With Meep, on r2SCAN+U with the gap of VASP's G₀W₀@r2SCAN, we obtain for MgVO3 (space group Cmcm) (gap: G0W0, wavelength: 193, period: 100, width: 30, height: 150) a wire-grid extinction ratio at 193 nm of 19.4 dB and a wire-grid transmittance at 193 nm of 33 %.

Calculations on CuV2O6 (space group P-1, #2) (gap: HSE06, wavelength: 193, period: 100, width: 30, height: 150) with an index that was given by hand (remark: with an index that was given by hand) yield a wire-grid extinction ratio at 193 nm of 31.0 dB, a wire-grid transmittance at 193 nm of 27 %, a film's refractive index n at 193 nm of 2.13 and a film's extinction coefficient k at 193 nm of 1.53.

Calculations on chalcopyrite CuAlS2 with Meep, on r2SCAN with the gap of HSE06 yield a wire-grid extinction ratio at 193 nm of 37.5 dB and a wire-grid transmittance at 193 nm of 27 %.

Calculations on Fe6Ge2Si (space group P-62m, #189) with Meep, on r2SCAN yield a wire-grid extinction ratio at 193 nm of 22.9 dB and a wire-grid transmittance at 193 nm of 30 %.